DFT results

PBE+U gives monoclinic Ba2TiVO6 in C2/c, no. 15 a largest spin moment on one atom of 1.010 μB.
PBEsol gives orthorhombic CrNbS4 in Cmmm, no. 65 (remark: doubtful) a largest spin moment on one atom of 2.249 μB.